With r2SCAN, we obtain for an interstitial silver atom in alpha-alumina (net spin 0 μB at charge +1 and 1 μB at charge 0) (remark: the same atoms are lower as another defect; one charge is never the lowest (negative U)) a mass-weighted displacement ΔQ between the charge states (+1/0) of 3.96 amu^½ Å and a largest displacement of an atom between the charge states (+1/0) of 0.30 Å.
Calculations on magnesium at the gallium position adjacent to zinc at the gallium position in hexagonal gallium nitride (net spin 1 μB at charge -1 and 0 μB at charge -2) with DD-r2SCAN (remark: the pair isn't bound at some charges) yield a mass-weighted displacement ΔQ between the charge states (-1/-2) of 1.61 amu^½ Å and a largest displacement of an atom between the charge states (-1/-2) of 0.11 Å.